At the r²SCAN with HSE06 band edges level, Va(Ti) in PdTiO4 [I4_1md] shows an unpaired-spin count for q = +1 of 3, an unpaired-spin count for q = 0 of 2, an unpaired-spin count for q = -1 of 1, an unpaired-spin count for q = -2 of 0.00, an unpaired-spin count for q = -3 of 1 and an unpaired-spin count for q = -4 of 0.00.
At the PBE0 level, the In(Sn)-Ga(Sn) complex in tetragonal rutile tin(IV) oxide (remark: the host may rearrange around Ga_Sn–In_Sn(0)) shows a transition level ε(0/−) measured from the VBM of 1.38 eV.
According to DFT (r2SCAN), a dilute Cu solute in PdIn [Pm-3m] (remark: it replaces In; with a chemical potential of -0.49 eV for the replaced atom) has an enthalpy of dissolution of the solute from its elemental form of 0.27 eV.
According to r²SCAN+rVV10 with HSE06 band edges, N(Se) in MoSeS (molybdenum sulfoselenide) [P-3m1] has a transition level ε(0/−) measured from the VBM of 0.18 eV and a transition level ε(0/−) measured down from the CBM of 1.08 eV.